According to r²SCAN+rVV10//rev-vdW-DF2, SiH₃SiHSiH₃ on Si-terminated TaSi₂(10-12) with 6.5 I atoms per nm² preadsorbed (1.53 nm² of surface per periodic cell) (remark: the same calculation in rev-vdW-DF2 missed its lab check on clean surfaces; the surface itself rearranges; the layer rearranges into a higher form than its reference, and a lower one may exist; an adsorbate has partly split; an adsorbed state may be short-lived; the search may have missed a lower arrangement of the layer) has a change in adsorption energy from the clean surface (positive if weaker) of 2.06 eV.
At the RPBE on rescaled r²SCAN geometries level, the bound He–vacancy pair, with the vacancy on the Ni site, in Ni2 Si1 [Pnma, orthorhombic] (lowest-energy Ni site) (remark: not checked against measurements; includes the vacancy's move to another kind of site) shows a log10 of the vacancies per host atom needed to trap half of the He (100 °C) of -38.2, a log10 of the vacancies per host atom needed to trap half of the He (400 °C) of -21.4 and a log10 of the vacancies per host atom needed to trap half of the He (800 °C) of -13.7.
At the RPBE//r²SCAN+rVV10 level, the reaction (O)2AlCl* + H2O → (O)2Al(OH)* + HCl (co-reactant's ligand exchange; following O-H* + AlCl3 → O-AlCl2* + HCl and then O-H* + O-AlCl2* → (O)2AlCl* + HCl; the grafted Al is bonded to two O and one OH of the surface) on hydroxyl-covered α-Al₂O₃(0001) surface bearing 15.3 bridging OH groups nm⁻² (cell cross-section 1.37 nm² parallel to the surface) (remark: r2SCAN+rVV10 missed its lab check on barriers; the saddle may be that of another motion) shows an activation barrier (largest rise from a minimum to a saddle) of 0.63 eV and a transition-state energy (relative to the separated reactants) of 0.35 eV.
At the LDA on r²SCAN+rVV10 geometries level, a t-HfO₂ (001) slab in vacuum (P42/nmc, 6 cation layers) (indexing cell 3.6 Å × 3.6 Å × 5.2 Å, HF uptake of 1 per 25 Å² per side) (remark: not checked against measurements; the film left that phase as it relaxed, and what it became depends on the search; the bare film is only metastable) shows an energy change from the bare film (per HF taken up, negative if favorable) of -3.177 eV.
At the r²SCAN on HSE06 geometries level, the Si–Fe complex (Si_Ga–Fe_Ga) in alpha-GaN (charge +1, spin 5/2, about C1 symmetry, nucleus: Ga with 4 N at 1.94 to 1.96 Å, 3.18 Å from the atom with the most spin) shows a quadrupole coupling eQVzz/h of ⁶⁹Ga of 5.62 MHz and a net spin on the atom (in its Voronoi cell) of 0.010 electrons.
At the harmonic transition-state theory on r²SCAN+rVV10//rev-vdW-DF2 level, the reaction Ru(acac)2(CO)2* → Ru(CH3C(O)CHC(CH2)O)(acac)(CO)2* + H* on Ru(0001) precovered with 5.7 NH per nm² (1.59 nm² cell, acac: acetylacetonate) (remark: the same calculation in rev-vdW-DF2 missed its lab check on clean surfaces' barriers; may be too fast, as any rise to the separated fragments isn't counted) shows a log10 of the forward rate constant in s⁻¹ (200 °C) of 13.0, a log10 of the forward rate constant in s⁻¹ (300 °C) of 13.0 and a log10 of the forward rate constant in s⁻¹ (400 °C) of 13.0.
At the RPBE level, a 2-atom Zn cluster on TiN(111), with a full layer of O in the places of the next N (unreacted with the surface) (remark: the same calculation in r2SCAN+rVV10 missed its lab check; an idealized termination) shows an energy of the heaped or upright form less the flat-lying form of -0.11 eV.
According to rev-vdW-DF2, the step in which adsorbed NH₃ and adsorbed O react to give adsorbed NH₂ and adsorbed OH on Rh(100) (remark: not checked against measurements) has a reaction energy (each species adsorbed separately) of -0.20 eV.
According to r²SCAN ΔSCF on r²SCAN+rVV10 geometries, an S atom (in CH3O3S; bonded to 3 O and C; accepting an H bond from O) of the adsorbed product of the step OH* + MeSO3H → O3SMe* + H2O on hydroxylated rutile SnO₂(110) slab, 4.7 terminal OH and 4.7 μ-OH per nm² (adsorbate coverage of 0.78 per nm²) (remark: not checked against measurements; the product may have lower forms) has a core-level S 2p3/2 binding-energy shift (relative to S bonded to 3 O and C in gaseous MeSO3H) of -1.31 eV, an initial-state part of the S 2p3/2 shift (relative to S bonded to 3 O and C in gaseous MeSO3H) of 0.03 eV and a final-state (screening) part of the S 2p3/2 shift (relative to S bonded to 3 O and C in gaseous MeSO3H) of -1.34 eV.
At the PBE0-D3(BJ) on r²SCAN+rVV10 geometries level, the reaction W-O + HBr → W-Br + H-O of one molecule with one W-O bond in WO₃ (amorphous) (attack at the W of one WO5 unit, 1.91 Å bond taken as typical, leaving O shared by 2 W with a bridging angle of 108°) (remark: a learned potential made the glass; its cells are open ones, with large voids; the attacked bond doesn't fully break) shows a calculated gap of the cell at Γ (at the transition state) of 3.69 eV and a calculated gap of the cell at Γ (in the product) of 3.21 eV.
At the PBEsol ΔSCF on HSE06 geometries level, an O atom (bonded to 1 Si at 1.60 Å and 1 Zr at 2.00 Å with an angle of 102°; 2.3 Å from the defect's centre; 1.4 Å into the amorphous SiO2 from the interface) at interstitial H (charge -1; 2.5 Å into the amorphous SiO2 from the interface) in a stack of amorphous ZrO2 on amorphous SiO2 (remark: atoms' shifts narrowly missed their lab check; one small model of the interface; includes this model's interface dipole) shows a core-level O 1s binding-energy shift (relative to the mean line inside the amorphous ZrO2 without the defect) of -0.08 eV, an initial-state part of the O 1s shift (relative to the mean line inside the amorphous ZrO2 without the defect) of -0.92 eV and a final-state (screening) part of the O 1s shift (relative to the mean line inside the amorphous ZrO2 without the defect) of 0.84 eV.
At the r²SCAN ΔSCF level, the S–S complex (S_C–S_C) in cubic diamond (C) (charge +2, atom: C with 3 C at 1.52 to 1.54 Å and 1 S at 1.68 Å, 1.7 Å from the defect) (remark: such values missed their lab check; one k-point can split like atoms by about 0.3 eV) shows a core-level C 1s binding-energy shift (relative to the perfect crystal) of 2.47 eV, an initial-state part of the C 1s shift (relative to the perfect crystal) of 2.58 eV and a final-state (screening) part of the C 1s shift (relative to the perfect crystal) of -0.11 eV.